DFT results

tetragonal Ta2OsAu (space group P4/nmm) by r²SCAN -> E_f -0.2 eV atom⁻¹
orthorhombic LuHf2ZrC2N2 (space group Pmma) by r²SCAN -> net spin moment 0.0 μ_B/atom
hexagonal Zr4CN3 (space group P63/mmc) by r²SCAN -> shear modulus 172 GPa, elastic modulus 420 GPa
parakeldyshite (Na2ZrSi2O7) by r²SCAN -> ρ_calc 3.40 g/cm3, decomposition energy (negative if stable) -8 meV/atom, crystal binding energy relative to isolated atoms 6.09 eV atom⁻¹ [expt.: density = 3.39 g/cm³ (parakeldyshite, measured specific gravity)]
triclinic Sr3Ru5O15(O2) (space group P-1) by r²SCAN -> net spin moment 0.0 μ_B/atom
rhombohedral Li3V4B10F2 (space group R-3m) by r²SCAN -> calculated band gap Eg 0.0 eV
monoclinic Rh5IrSe8 (space group P2) by r²SCAN -> atomic volume 19 Å³/atom
monoclinic ZnH(OH) (space group P21) by r2SCAN+rVV10 -> ρ_calc 3.13 g/cm3, decomposition energy (negative if stable) 68 meV/atom, crystal binding energy relative to isolated atoms 3.07 eV atom⁻¹
trigonal Mn2Fe3Al4 (space group P-3m1) by r²SCAN -> elongation of the Wulff shape 1, flatness of the minimum-surface-energy crystal shape 1.04, percentage of total facet area from the dominant form in the equilibrium morphology 38 %, surface energy weighted by Wulff facet area fractions 1.78 J/m^2, formation energy E_f of 5 nm NPs -0.043 eV atom⁻¹, Wulff crystal sphericity 0.95
tetragonal KRuO4 (potassium tetraoxoruthenate(VII)) (space group I41/a) by r²SCAN -> incompressibility 26 GPa
KCu15Ga16Te32 (space group P-4) by HSEsol -> calculated band gap Eg 1.3 eV
tetragonal Ti2Ru2Pt2Al (space group I4/mmm) by r²SCAN -> atomic volume 15 Å³/atom
NiAl3V4O16 (space group P-1) by r2SCANh -> calculated band gap Eg 1.8 eV
tetragonal Y2ScTiGe2 (space group P42/mmc) by r²SCAN -> net spin moment 0.5 μ_B/atom
hexagonal TbNiP (space group P63/mmc), (10-12) facet, ISPIN = 1 by r²SCAN -> E_vac − EF 3.5 eV
tetragonal Be2SiS4 (space group I-4) by GW (G₀W₀@r2SCAN) -> calculated band gap Eg 4.2 eV
α-quartz-type iron(III) phosphate by r²SCAN -> calculated Eg^dir 2.38 eV
rhombohedral Ba5In4Sn4Br2 (space group R-3m) by r2SCAN+rVV10 -> surface energy weighted by Wulff facet area fractions 0.34 J/m^2, percentage of total facet area from the dominant form in the equilibrium morphology 64 %, flatness of the minimum-surface-energy crystal shape 3.83, elongation of the Wulff shape 1, Wulff crystal sphericity 0.69, formation energy E_f of 5 nm NPs -0.933 eV atom⁻¹
trigonal Ti5Nb4Pt6B18 (space group P-3m1) by r²SCAN -> atomic volume 10 Å³/atom
monoclinic Na4O(SO4) (space group P21) by r2SCAN+rVV10 -> net spin moment 0.0 μ_B/atom
monoclinic Pt14CuGe (space group P2), (12-2) facet by r²SCAN -> surface energy γ 1.6 J/m^2
orthorhombic LaZnAsO (space group Cmcm) by r²SCAN -> E_f -1.7 eV atom⁻¹
Cu2ZnSiS4 (space group P21/m), (001) surface by r2SCAN+rVV10 (remark: perhaps lowered by a distortion) -> surface energy γ 0.3 J/m^2
orthorhombic GaTeI (space group Pnnm) by r²SCAN -> ρ_calc 4.75 g/cm3, decomposition energy (negative if stable) -30 meV/atom, crystal binding energy relative to isolated atoms 2.63 eV atom⁻¹ [expt.: GaTeI (phase not stated): density = 4.75 g/cm³]
orthorhombic Cs2NdCl5 (space group Pnma), (100) facet by r2SCAN+rVV10 -> surface energy γ 0.2 J/m^2
tetragonal Ag8PbMg25In6Te40 (space group P-4) by r2SCAN+rVV10 -> incompressibility 40 GPa
trigonal Cd3Sn2TeI4Br4 (space group P-3m1) by G0W0 with spin-orbit coupling -> calculated band gap Eg 2.1 eV
Sc2TaGaC2 (space group P63/mmc) by r²SCAN -> incompressibility 144 GPa
trigonal NiW4S8 (space group P-3m1) by r²SCAN -> net spin moment 0.0 μ_B/atom
Cu3Pt2RhTe6 (space group P-31m) by r2SCAN+D4 -> calculated band gap Eg 0.0 eV
tetragonal KTl5In6Se12 (space group P4/nbm) by HSE06 -> calculated band gap with SOC 1.08 eV
Y3CBi (space group Cmmm) by r²SCAN -> shear modulus 46 GPa, elastic modulus 113 GPa